Task: estimate the PBEsol result for interfacial diffusion of F at the Ir(111)/TaN(0001) coincidence interface with Ta-terminated WC-type TaN (coincidence-site match of 16:13 surface cells, θ = 13.9°, TaN strain 2.7%, 2.7%) (remark: the same calculation in r2SCAN missed its lab check; an idealized interface; metastable, as the host can rebuild around the defect).
Answer: energy of the F–vacancy complex on Ir sites above the most stable F configuration there 2.03 eV